Calculated properties

a-InGaZnO4 (cooling rate 270 K/ps), O atom (bonded to 1 Ga and 2 Zn; to 1 Ga and 3 Zn without the defect; 3.06 Å from the defect) at interstitial H (charge -1; as H on metal; nearest metals Zn at 1.6 Å, In at 2.1 Å, Ga at 2.3 Å, Ga at 2.9 Å and Ga at 3.0 Å) by r2SCAN meta-GGA (remark: such values missed their lab check; a learned potential made the glass; usually not the lowest form at this charge) -> NQCC C_Q for ¹⁷O 5.35 MHz, asymmetry parameter of the nuclear quadrupole interaction 0.49